formula	functional	remark	Em of the Co–vacancy complex on Nb sites, ∥ [001] [eV]	Em of the Co–vacancy complex on Nb sites, ∥ [1-30] [eV]
Co diffusion along the Σ5 (310)[001] symmetric tilt grain boundary in bcc Nb	RPBE	the same calculation in r2SCAN missed its lab check	1.48	1.48